Calculated properties

An N atom (bonded to 1 Si at 1.80 Å, 1 Al at 1.90 Å and 2 Ga at 1.95 to 1.98 Å; 0.7 Å into the Al0.25Ga0.75N from the interface at the N face (000-1) of Al0.25Ga0.75N) in a stack of SiO2/Al0.25Ga0.75N (polar faces) was studied in HSE06 ΔSCF (remark: atoms' shifts narrowly missed their lab check; one small model of the interface), where its core-level N 1s binding-energy shift (relative to the mean line inside the Al0.25Ga0.75N) equals 0.47 eV.